1. a-InGaZnO (In:Ga:Zn = 2:1:2), nearest metal to an H on metal at an O vacancy holding two H (charge 0): r²SCAN ΔSCF (remark: not checked against measurements; a learned potential made the glass; some sites include a lasting rearrangement of the glass) In 3d binding energy minus its mean value in the defect-free film (averaged over 7 In sites) -0.08 eV, minimum In 3d core-level shift (CLS) across 7 In sites, referenced to the mean In binding energy in the defect-free film -0.35 eV, In 3d chemical shift with respect to the average In 3d binding energy in the defect-free film, highest of 7 sites where that atom is indium 0.14 eV, 1-standard-deviation spread of the In 3d XPS chemical shift over the 7 sites at which that atom is indium 0.15 eV